We ran r²SCAN+rVV10 on a surface In atom (bonded to 5 O, and to Cl of the adsorbate; 0.9 Å below the adsorbate-free surface's top heavy atom) beside intact adsorbed HfCl4 on bare bixbyite In2O3(111) (coverage 0.56 per nm²) (remark: partly dissociated, with a bond stretched by over 18%; at best metastable, as a reacted form is lower) and found that its smallest bond length d(In–O) is 2.13 angstrom, its length of the longest indium–oxygen bond is 2.34 angstrom and its length of the In-Cl bond to the adsorbed species is 2.66 angstrom.